Computed values

PBEsol gives the band of the O-H stretch of hydrogen-bonded OH bonded to Si (one mode per cell) at the reacting site before the step O-MoCl4* + BEt3 → O-MoEtCl3* + BEt2Cl (earlier: MoCl5 binds at O-H and loses Cl as HCl) on (101) surface of α-cristobalite SiO2 with 4.9 Q³ silanols/nm² (1.6 nm² supercell) (remark: not checked against measurements) an absolute IR intensity A per cell (E-field perpendicular to the surface) of 97 km/mol.